DFT results

Within r2SCAN, Ga₂O₃ in R-3c, #167 (corundum structure, uniaxial tension along [0001], all other stress components relaxed) (remark: not checked against measurements; approximate; only a few wavevectors were tested) is found to have a true stress at the first instability (an elastic one) of 34.0 GPa and an engineering tensile strain at the first instability of 11.4 %.